{"compound": "Ca₂CoZnO₂Se₂", "space_group": "P3m1, No. 156", "method": "HSE06 hybrid DFT", "remark": "not the ground state", "formation energy [eV per atom]": -1.91}